Calculated properties

Formula  Space group  System  Functional  Remark  Result
trigonal ZrCo₂Sb₂  P3̄m1  under 3 GPa pressure  AM05  -  atomic volume 17 Å3/atom
trigonal LiYbAu₂P₂  P3̄m1  in the unit cell of LiYbCu₂P₂  BEEF-vdW  doubtful: differences from other cells or methods may come from unequal k-meshes, smearings or other settings  average DOS within approximately ±0.2 eV of the Fermi level 0.076 states/eV per atom
monoclinic Sr₂AuZn  P2₁/m  (001) biaxial strain, ε = -1.5%  DFT (r2SCAN)  -  maximum first-shell Zn–neighbour separation r_max 2.650 Å; out-of-plane strain normal to (001) 1.728 %
tetragonal C₅H₅NO  P4₁2₁2  -  rVV10  -  hole effective mass (harmonic mean over directions) 3.584 mₑ
orthorhombic ordered Ba₀.₅Sr₀.₅Al₂S₄  C222  -  DFT (r2SCAN)  -  enthalpy of formation -1.7 eV per atom
trigonal CrMoP₂  P3̄m1  -  DFT (r2SCAN)  -  average DOS within approximately ±0.4 eV of the Fermi level 0.497 states/eV per atom; E − E(P6̄m2 order, 12% unlike pairs) -2.345 meV/atom
Nb3C2N  Immm  -  DFT (PBEsol)  -  enthalpy of formation -0.9 eV per atom
trigonal InB₅AsSb₅  P3m1  -  SevenNet-l3i5 (machine-learned potential)  -  minimum optical phonon frequency ω_min at the Γ point (imaginary modes negative) 34.39 cm^-1
CeAu2Ga2  I4/mmm  -  r²SCAN+SOC  -  largest single-atom μ_orb (magnitude) 0.336 Bohr magnetons
monoclinic C₅H₅Cl₃Ti  P2₁/m  under 2 GPa pressure  DFT (r2SCAN)  -  calculated band gap E_g 2.7 eV
monoclinic In₄PbGe₃Te₄  Pm  -  rVV10  -  atomic volume 34 Å3/atom
trigonal FeCu₃C₆N₆  P3̄1m  (112̄0) biaxial strain, ε = -1%  DFT (PBEsol)  -  magnetization M 0.1 Bohr magnetons per atom
rhombohedral CsHgAs₃O₆  R3  -  mBJ  -  conduction-band effective mass 1.28 mₑ
Cu2MnSiSSe3  Cm  on the lattice of Cu2CdSiSSe3  DFT (PBEsol)  -  Voigt–Reuss–Hill shear modulus 25.69 GPa; Young's modulus E in the Hill approximation 67.48 GPa; maximum site-projected spin moment 4.186 Bohr magnetons; Poisson's ratio (Voigt–Reuss–Hill average) 0.313; isotropic aggregate V_P 4.481 km s⁻¹; transverse sound velocity v_t of the polycrystalline aggregate 2.336 km s⁻¹
rhombohedral ScCuO₃  R3̄c  -  DFT (PBEsol)  -  enthalpy of formation -1.9 eV per atom
ZrTi2PtSi4  Pm  -0.8% biaxial strain in the (001) plane  DFT (r2SCAN)  -  calculated band gap E_g 0.0 eV